First-principles data

PET-OMAD-S (machine-learned potential) gives HfCoNiSi$_3$ [R3m, #160] (+1% biaxial strain in the (0001) plane) an energy relative to the unstrained structure of 2.072 meV atom⁻¹ and a mean in-plane stress (negative in compression) of 2.282 GPa.

r²SCAN predicts that AlBAs$_2$ [P$\bar{4}$m2, #115] (-0.5% biaxial strain in the (001) plane) has an energy relative to the unstrained structure of 0.530 meV atom⁻¹ and a mean in-plane stress (negative in compression) of -0.926 GPa.

PET-OMAD-S (machine-learned potential) gives Cu$_2$ZnSnSe$_4$ [I$\bar{4}$2m, #121] (-0.8% uniaxial strain along [110]) an energy relative to the unstrained structure of 0.291 meV atom⁻¹ and a uniaxial stress (+ tensile, − compressive) of -0.534 GPa.

SevenNet-l3i5+D3(BJ) (machine-learned potential) predicts that Bi$_4$As$_2$Se$_3$ [P$\bar{3}$m1, #164] (-2% uniaxial strain along [1-100]) has an energy relative to the unstrained structure of 1.534 meV atom⁻¹ and a uniaxial stress (+ tensile, − compressive) of -0.890 GPa.

PBEsol gives SrZn2O3 [Immm] (-4.5% biaxial strain in the (001) plane) an energy relative to the unstrained structure of 33.63 meV atom⁻¹ and a mean in-plane stress (negative in compression) of -9.657 GPa.

PET-OMat-S (machine-learned potential) gives Mg$_2$SiO$_4$ [P$\bar{3}$m1, #164] (+3.6% uniaxial strain along [11-20]) an energy relative to the unstrained structure of 4.616 meV atom⁻¹ and a uniaxial stress (+ tensile, − compressive) of 3.713 GPa.

TM predicts that ordered Al$_2$CS$_{0.5}$Se$_{0.5}$ [I$\bar{4}$, #82] (+5.4% shear strain between [100] and [001]) has an energy relative to the unstrained structure of 13.39 meV atom⁻¹ and a shear stress of 5.085 GPa.

LAK gives NaLaRuH6 [F-43m] (+4.5% shear strain between [001] and [110]) an energy relative to the unstrained structure of 2.398 meV atom⁻¹ and a shear stress of 1.528 GPa.

PBEsol gives CsCaP [P4/nmm] (+0.5% biaxial strain in the (001) plane) an energy relative to the unstrained structure of 0.231 meV atom⁻¹ and a mean in-plane stress (negative in compression) of 0.222 GPa.

r2SCAN+D3(BJ) predicts that BeTe [F$\bar{4}$3m, #216] (+1.2% biaxial strain in the (110) plane) has an energy relative to the unstrained structure of 2.379 meV atom⁻¹ and a mean in-plane stress (negative in compression) of 1.668 GPa.

r2SCAN+rVV10 predicts that ordered In$_{0.6}$Ga$_{0.4}$P$_{0.8}$As$_{0.2}$ [Imm2, #44] (-0.5% biaxial strain in the (001) plane) has an energy relative to the unstrained structure of 0.401 meV atom⁻¹ and a mean in-plane stress (negative in compression) of -0.545 GPa.

r²SCAN predicts that LiSc$_2$NbO$_6$ [R3, #146] (+1.5% biaxial strain in the (0001) plane) has an energy relative to the unstrained structure of 5.095 meV atom⁻¹ and a mean in-plane stress (negative in compression) of 4.637 GPa.

PET-MAD-S 1.6 (machine-learned potential) predicts that Sn$_3$Ge$_8$Si [P3m1, #156] (+4.5% shear strain between [11-20] and [0001]) has an energy relative to the unstrained structure of 4.507 meV atom⁻¹ and a shear stress of 1.276 GPa.

LDA gives RuAl$_2$ [Fddd, #70] (+1% biaxial strain in the (100) plane, other dimensions held) an energy relative to the unstrained structure of 3.708 meV atom⁻¹ and a mean in-plane stress (negative in compression) of 4.442 GPa.

SCAN+rVV10 predicts that CaZnOS [P63mc] (-1.5% uniaxial strain along [11-20]) has an energy relative to the unstrained structure of 1.226 meV atom⁻¹ and a uniaxial stress (+ tensile, − compressive) of -1.606 GPa.

PET-OMAD-S+D3(BJ) (machine-learned potential) predicts that CuF$_3$ [R$\bar{3}$c, #167] (+2.4% biaxial strain in the (10-10) plane) has an energy relative to the unstrained structure of 4.855 meV atom⁻¹ and a mean in-plane stress (negative in compression) of 2.716 GPa.